Calculated properties

Task: estimate the DFT-LDA result for rhombohedral SbI3 [#148] (-0.5% equibiaxial strain in (0001)).
Answer: calculated direct gap Eg,dir 1.976 eV
Measurements on unstrained SbI3 (R-3) find a band gap of 2.3 eV.

Task: estimate the HSE06@PBE result for Zr3Si5C8 [P-4] (+0.5% biaxial strain in the (100) plane).
Answer: calculated direct gap Eg,dir 1.147 eV

Q: What does r²SCAN+D3(BJ) give for H2SeO3 [P1] (at 6 GPa)?
A: The calculated direct gap Eg,dir is 5.076 eV.

Task: estimate the BLYP result for cubic SrF2.
Answer: calculated direct gap Eg,dir 6.702 eV

Task: estimate the HSE06 hybrid DFT result for alumotantite (AlTaO4).
Answer: calculated direct gap Eg,dir 5.036 eV

Task: estimate the HSE06@PBE result for InGaAlP3 [#8] (uniaxially strained by -1.5% along [010]).
Answer: calculated direct gap Eg,dir 2.227 eV

Q: What does RPBE give for GeHf2N4 [P21/m]?
A: The calculated direct gap Eg,dir is 1.508 eV.

Task: estimate the DFT (PBEsol) result for Cd2ZnSSe2 [#119].
Answer: calculated direct gap Eg,dir 0.634 eV